First-principles data

[r2SCAN+U] NiKCl3 [Pm-3m]: formation energy = -1.5 eV/atom
[DFT (PBE)] Cs4Ca4Br7Cl5 [Pm]: formation energy = -2.1 eV/atom
[r2SCAN meta-GGA] CeMn2Si2 [I4/mmm]: formation energy = -0.6 eV/atom
[rev-vdW-DF2] Pb3S2I2 [C2/m]: formation energy = -0.6 eV/atom